With DFT-HSE06, we obtain for an O vacancy with added F near the interface of amorphous HfO2 on amorphous InGaZn4O7 (0.9 Å into the amorphous InGaZn4O7 from interface 2) (remark: one site in one model; a nearby site is lower; a lower state of another sort isn't counted; a lower structure may be missing; not checked against measurements) a ΔE_pass relative to F₂ molecules, EF at mid-gap of a-InGaZn₄O₇ (negative = exothermic) of -4.66 eV and an energy change on passivation from HF, evolving 1/2 H₂, with the Fermi level at midgap of amorphous InGaZn₄O₇ (exothermic < 0) of -1.75 eV.
With r2SCAN+rVV10, we obtain for wz-Al₀.₈₃Sc₀.₁₇N with a cation-site La concentration of 8.33% (zero stress, one Al₃₆Sc₈La₄N₄₈ special quasirandom structure (SQS), single-domain) a clamped-ion contribution to the piezoelectric constant e33 of -0.57 C/m2, an internal-strain term of e33 of 2.62 C/m2 and a clamped-ion C33 of 381 GPa.
With HSE06//r2SCAN+rVV10, we obtain for the removal of one surface atom as H2O(g) on originally adsorbate-free amorphous HfO₂ following an uptake of 10.0 HF per nm² (A = 1.20 nm² per surface cell) (remark: not checked against measurements; a rebuilt layer, which a real surface needn't reach; an upper bound; one patch of a glass that a learned potential made) a lowest-energy removal cost among the sites examined, any ligands taken off the surface of 1.02 eV.
With HSE06//r2SCAN+rVV10, we obtain for initially bare NiO(100), after replacing 2.9 O per nm² by 2 Cl each (1.38 nm² cell) (remark: a rebuilt layer, which a real surface needn't reach) a ΔE_vac vs. the unmodified surface (referenced to the potential deep in the slab) of 1.72 eV.
Calculations on PrAlO₃ perovskite (R-3c, relaxed at zero stress, pseudocubic axes a ≤ b ≤ c, monodomain, mechanically clamped response at 0 K) with DFT-PBEsol yield a lowest principal static dielectric constant of 20.9, a middle eigenvalue of ε_static of 20.9 and a static dielectric constant εs (largest principal component) of 30.9.
Calculations on the gas-phase electron-impact dissociative ionization TaI₅ + e⁻ → I⁺ + TaI₄ + 2e⁻ with B2GP-PLYP-D3(BJ)//ωB97X-D3(BJ) (remark: not checked against measurements; includes a large, rough spin-orbit shift) yield a thermodynamic energy threshold E_thr at 0 K of 12.53 eV.
With harmonic transition-state theory on RPBE//rev-vdW-DF2, we obtain for *MoOCl₄ → *MoCl₄ + *O on t-MoSi₂(112) (tetragonal phase, Si-terminated) (remark: the surface itself rearranges; an earlier saddle may be higher; it probably has a faster way to split; only an estimate, as no saddle converged; further bonds break past the saddle) a log10(k1/s⁻¹), forward step, T = 200 °C of 5.6, a log10(k1/s⁻¹), forward step, T = 300 °C of 6.7, a log10(k1/s⁻¹), forward step, T = 400 °C of 7.6, a log10 of the reverse rate constant in s⁻¹ at 300 °C, per site at unit coverages of 6.0 and a log10 of the probability of reaction per surface impingement from the gas at 300 °C of 0.0.
With DFT-PBEsol, we obtain for the band of the bend of OH bonded to Si (mixed with the motion of the slab's own bonds; Si-O stretch of OH bonded to Si; 8 modes per cell) on α-cristobalite SiO₂(101) surface with 4.9 single silanol groups per nm² (A_cell = 1.6 nm²) (remark: such values missed their lab check in r2SCAN+rVV10) a mean harmonic wavenumber weighted by IR intensity of 949 cm-1.
With HISS, we obtain for H_i defect in amorphous In-Ga-Zn oxide, cation ratio In:Ga:Zn = 5:1:3 (remark: a learned potential made the glass; leaves out levels buried in the valence band) a std. dev. over sites of the occupied H KS level, charge -1 of 0.25 eV.
With r2SCAN + SOC + Boltzmann transport with a constant mean free path, we obtain for RuY₃ (space group No. 62) (crystal structure from r2SCAN, cell edges c, a, b in order of increasing length) (remark: not checked against measurements) a three-axis average of the transverse orbital MR at a field-mean free path product of 100 T nm of 5.3 %, a three-axis average of the transverse orbital MR at a field-mean free path product of 1000 T nm of 110 %, a longitudinal Lorentz-force magnetoresistance Δρ/ρ0 (three-axis mean, B × mean free path = 100 T nm) of 2.5 % and a longitudinal Lorentz-force magnetoresistance Δρ/ρ0 (three-axis mean, B × mean free path = 1000 T nm) of 38 %.
With transition-state theory on RPBE//r2SCAN+rVV10, we obtain for the reaction O-AlMeCl* + H2O → O-AlCl(OH)* + CH4 (co-reactant's ligand exchange; following O-H* + AlMe2Cl → O-AlMeCl* + CH4; the grafted Al is bonded to one O and one OH of the surface) on non-crystalline InGaZnO₄ with 6.9 surface OH per nm² (lateral cell area of 1.16 nm²) (remark: r2SCAN+rVV10 missed its lab check on barriers; a higher saddle may lie on the way; one patch of a glass that a learned potential made; other bonds change too; the barrier may be largely the molecule's release from another site) a log10 r (r in s⁻¹ per free site), from the gas phase at 1 Torr and 100 °C of -9.6, a log10 r (r in s⁻¹ per free site), from the gas phase at 1 Torr and 200 °C of -7.1, a log10 r (r in s⁻¹ per free site), from the gas phase at 1 Torr and 300 °C of -5.5, a log10 r (r in s⁻¹ per free site), from the gas phase at 1 Torr and 400 °C of -4.3, a base-10 logarithm of the rate constant (s⁻¹) at 100 °C, with the adsorbed state as the initial state of -1.5 and a base-10 logarithm of the rate constant (s⁻¹) at 200 °C, with the adsorbed state as the initial state of 1.6.
With transition-state theory with Eckart tunneling on PBE0-D3(BJ)//ωB97X-D3(BJ), we obtain for the gas-phase oxidative addition Ir(acac)(cod) + Si2H6 → Ir(SiH3)2(acac)(cod) (acac: acetylacetonate, cod: 1,5-cyclooctadiene) (remark: the same calculation in ωB97M-V missed its lab check on rates; may be far slower at low pressure) a log₁₀[k∞(100 °C)/(cm³ molec⁻¹ s⁻¹)] of -21.0, a log₁₀[k∞(200 °C)/(cm³ molec⁻¹ s⁻¹)] of -19.8, a log₁₀[k∞(300 °C)/(cm³ molec⁻¹ s⁻¹)] of -19.0 and a log₁₀[k∞(400 °C)/(cm³ molec⁻¹ s⁻¹)] of -18.4.
With HSE06 on r2SCAN geometries, we obtain for an In atom (bonded to 5 O; 3.70 Å from the defect) at an O vacancy (charge 0; the missing O was bonded to 2 In, 1 Ga and 1 Zn; nearest metals In at 1.4 Å, Ga at 1.7 Å, Zn at 2.5 Å, In at 2.5 Å and In at 3.7 Å) in a-In–Ga–Zn–O with cation ratio In:Ga:Zn = 3:1:1 (remark: such values missed their lab check, which had only other elements; a learned potential made the glass) a C_Q (e²qQ/h) of ¹¹⁵In of 191 MHz.
With r2SCAN with HSE06 band edges, we obtain for a Ba atom occupying a Zr lattice site (Ba_Zr) in O₂Zr (space group No. 29) (under the most favourable growth conditions for the dopant, Δμ_Ba = -5.69 eV and Δμ_Zr = -8.99 eV relative to the elemental phases) (remark: not converged with the cell's size; not checked against measurements) a defect formation energy ΔHD,q (q = +4, EF = EV) of 1.71 eV, a defect formation energy ΔHD,q (q = +3, EF = EV) of 3.12 eV, a defect formation energy ΔHD,q (q = +1, EF = EV) of 4.07 eV, a defect formation energy ΔHD,q (q = -2, EF = EV) of 8.02 eV and a formation energy for EF in the middle of the band gap of 2.52 eV.
With r2SCAN+rVV10//rev-vdW-DF2, we obtain for the reaction CH₂CN* + O* → CHCN* + OH* on the Co(0001) surface (remark: the same calculation in rev-vdW-DF2 missed its lab check) an activation energy relative to the separately adsorbed reactants of 1.05 eV.
Calculations on an In atom (bonded to 5 O at 2.08 to 2.17 Å) in amorphous In-Ga-Zn oxide (In:Ga:Zn = 10:1:1) (defect-free, quenched sample 4) with LAK on r2SCAN geometries (remark: such values missed their lab check, which had only other elements; a learned potential made the glass) yield a C_Q (e²qQ/h) of ¹¹⁵In of 188 MHz.
Calculations on the reaction SiH3N(CH3)2* → SiH2N(CH3)2* + H* on Ni/Si-terminated NiSi(111) precovered with 1.7 CH2CHCH2 per nm² (1.16 nm² cell) with harmonic transition-state theory on rev-vdW-DF2 (remark: this method missed its lab check on clean surfaces' barriers; may be too fast, as any rise to the separated fragments isn't counted) yield a log10 of the reactive uptake coefficient at 300 °C, excluding site blocking by the layer of 0.0.
Calculations on the gas-phase ion-pair formation e⁻ + AuMe(NH3) → Au(NH3)⁺ + CH3⁻ + e⁻ with ωB97M-V//ωB97X-D3(BJ) (remark: not checked against measurements) yield a thermodynamic energy threshold E_thr at 0 K of 9.87 eV.
With PBEsol on rescaled r2SCAN geometries, we obtain for a free-standing 1.78 nm thick (11-20) film of Os (space group P63/mmc) (13 atomic layers, 300 K, current along [1-100]) (remark: not checked against measurements; the relaxation wasn't fully converged; functionals differ widely on its moments) a ballistic conductance per unit width of 14.6 G₀/nm, a ballistic conductance per unit area of 0.637 ×10¹⁵ S/m², a bulk-normalized ballistic conductance per area of 0.561 and an electrical conductivity normalized to the bulk value for the same constant relaxation time of 0.201.
With DD-RSH-CAM, we obtain for substitutional Br (Br_C) in diamond (C) a zero-phonon energy for hole capture at a centre of charge 0 of 3.20 eV, a relaxation energy E_rel (hole capture, initial charge 0) of 0.59 eV, an average vibrational quantum for hole capture by a center of charge 0 of 77 meV, a S (Huang–Rhys, lower bound) for h⁺ capture at q = 0 of 7.7, a ΔEb (classical, nonradiative hole capture, q = 0) of 2.86 eV and a vertical emission energy for radiative hole capture by the 0 state of 2.61 eV.
With DFT-r2SCAN, we obtain for AlRu (space group No. 221) (uniaxial tension along [111] superimposed on a constant hydrostatic pressure of 4 GPa, other stress components relaxed, stress and strain relative to the hydrostatic state) (remark: run without spin, though a magnetic state lies lower at the highest stress) a ρv² of the slowest elastic wave at 10% elongation of 60.1 GPa and a ρv² of the slowest elastic wave at 12.5% elongation of 43.7 GPa.
With rev-vdW-DF2, we obtain for Al(Me-amd)Cl₂ adsorption on the Al/Sc-terminated (111) surface of Al₃Sc (Me-amd: N,N'-dimethylacetamidinate) (remark: this method missed its lab check on binding energies; a pose with a barely broken bond is lower; some starts fell apart, so it may be short-lived) a free energy of adsorption with harmonic vibrational contributions at 200 °C and 10 Pa of 0.04 eV, a free energy of adsorption with harmonic vibrational contributions at 300 °C and 10 Pa of 0.35 eV and a free energy of adsorption with harmonic vibrational contributions at 400 °C and 10 Pa of 0.65 eV.
With DFT-PBEsol, we obtain for wurtzite AlN doped with Mg on 12.5% of cation sites and charge-compensated by vacancies on 4.17% of the N sites (cell and ions relaxed to zero stress, single Al₄₂Mg₆N₄₆ SQS cell) an ε⊥(0) relative to c at fixed strain of 8.75 and a static relative permittivity εr along c at constant strain of 10.60.
Calculations on H₂O(ads) on bare α-phase Al₂O₃(0001) (adsorbed without dissociation, 0.73/nm²) with HSE06-D3//r2SCAN+rVV10 yield an adsorption energy E_ads (negative = exothermic) of -1.38 eV.
With B2GP-PLYP-D3(BJ)//ωB97X-D3(BJ), we obtain for electron-impact production of O⁺ from gaseous IrO with neutral Ir and 2 free electrons in the final state (remark: not checked against measurements; includes a large, rough spin-orbit shift; a ground state's spin is unsure) a thermodynamic energy threshold E_thr at 0 K of 18.45 eV.
Calculations on a Si dangling bond (backed by two Si and one O) with added SH near the interface of HfO2/SiO2 on Si(001) (0.6 Å below the upper SiO₂/Si(001) interface (interface 1), in the Si) with DFT-r2SCAN (remark: one site in one model; shallow levels aren't counted; a lower structure may be missing) yield a q for all EF within the Si band gap of 0.00 e.
Calculations on an unsupported 8-cation-layer (101) slab cleaved from ferroelectric o-Hf₀.₅Zr₀.₅O₂ (Pca21) ([001] polar axis, Hf and Zr on alternating atomic planes, H₂O adsorbed on both surfaces at 2 per 37 Å² each) with one-shot HSE06 on r2SCAN+rVV10 orbitals and geometries (remark: not checked against measurements; includes the effect of the field from its faces' net charge; it may have no barrier to the lower form; only metastable) yield a surface excess energy per unit area relative to the parent crystal and gaseous H₂O at 0 K, averaged over both sides of 0.451 J m⁻² and a total energy referenced to the bulk monoclinic (P21/c) crystal and isolated H₂O molecules at T = 0 K of 195.6 meV per cation.
With r2SCAN+rVV10, we obtain for the reaction Zn (adatom) + Al (top layer) → Zn (top layer) + Al (adatom) (an adatom's exchange into the top layer) on clean AlN(11-20) surface (lateral cell area of 1.07 nm²) a zero-point correction to the activation barrier of -0.04 eV and a zero-point correction to ΔE_rxn of -0.03 eV.
With DFT-r2SCAN, we obtain for oxygen vacancy near the a-Al₂O₃/a-InGaZn₄O₇ interface (1.4 Å into the amorphous InGaZn4O7 from interface 2, total charge +1, reaction: H in the O vacancy → the vacancy + H on a nearby anion) (remark: one path at one site in one model; the products have a lower arrangement; not checked against measurements) a reverse activation energy of 0.77 eV and a reaction energy of 0.92 eV.
Calculations on the aqueous-phase reaction between H₂O and Si(OH)₃(SiH₂OH) forming SiH₃(OH) and Si(OH)₄ (solutes in molecular (undissociated) form, 1 M in pure water, implicit solvation only) with DLPNO-CCSD(T)/CBS//B3LYP-D4 plus ωB97M-V/SMD solvation (remark: checked against only a few measurements) yield a G(products) − G(reactants) at 25 °C of -135.7 kJ mol⁻¹.
Calculations on the second transition state in the aqueous cleavage of the In-O bond of In(OH)2(H2O)-OSn(OH)3 (a cluster model of an oxide of In, Ga, Zn or Sn, such as IGZO or ITO) by HF (3 further explicit waters, etchant at 1 mol/L, a path on which the metal first binds the new group; at this point: In-O breaks) with B3LYP-D4/C-PCM yield a d(In–O) for the bond to the leaving group of 2.935 Å and a magnitude of the imaginary frequency ν‡ of 106 cm-1.
Calculations on a Ga atom (bonded to 5 O; 2.77 Å from the defect) at interstitial H (charge -1; as H on metal; nearest metals In at 1.8 Å, In at 1.9 Å, Ga at 2.8 Å, Ga at 3.0 Å and Ga at 3.7 Å) in amorphous indium gallium oxide with an atomic In:Ga ratio of 3:1 with DFT-r2SCAN (remark: not checked against measurements; a learned potential made the glass; usually not the lowest form at this charge; without the cell's charged background, about 0.2 eV higher per unit of positive charge; with the core hole its sign may differ) yield an initial-state Ga 1s core-level shift (CLS) from the mean Ga binding energy in the defect-free film of -0.10 eV and an initial-state Ga 1s core-level binding energy shift relative to the same atom in the defect-free structure of -0.07 eV.